{"compound": "pristine (0001) facet of α-phase Al₂O₃", "system": "C atom (bonded to 2 H, C and Ga; one of 2 alike) of intact adsorbed GaEt3, coverage 0.73 per nm²", "method": "r2SCAN on r2SCAN+rVV10 geometries", "remark": "at best metastable, as a reacted form is lower", "net Bader charge of the carbon atom in the ground state [e]": -0.35, "final-state partial charge on C from Bader analysis, including the charge of the core hole [e]": -1.17, "ΔN_Bader of the adsorbate (core-hole state minus ground state, overestimates charge transfer)": 0.13}
{"compound": "amorphous SiO2 with 4.1 OH per nm²", "system": "C atom (bonded to 3 H and Al; C-Al 2.01 Å) of intact adsorbed AlMe3, coverage 0.69 per nm²", "method": "r2SCAN on r2SCAN+rVV10 geometries", "remark": "one small patch, and a learned potential made the glass; the surface is metastable, as it has a lower form; at best metastable, as a reacted form is lower", "net Bader charge of the carbon atom in the ground state [e]": -0.62, "final-state partial charge on C from Bader analysis, including the charge of the core hole [e]": -1.33, "ΔN_Bader of the adsorbate (core-hole state minus ground state, overestimates charge transfer)": 0.07}